Q: What does r2SCAN+rVV10 on rescaled r2SCAN geometries give for interstitial P in Ti2N (P42/mnm) (P takes a site of N and pushes that atom out, under 1 bar of P2, if no compound forms) (remark: not checked against measurements; the lowest interstitial has a host atom off its site, which may take a high barrier to reach; in the undisturbed crystal it would dissolve less, bind to vacancies more strongly and perhaps move faster; beyond the dilute limit, so only a formal value)?
A: The base-10 logarithm of the solid solubility of phosphorus at 100 °C in atoms per matrix atom is 1.8 and the base-10 logarithm of the solid solubility of phosphorus at 400 °C in atoms per matrix atom is -1.1.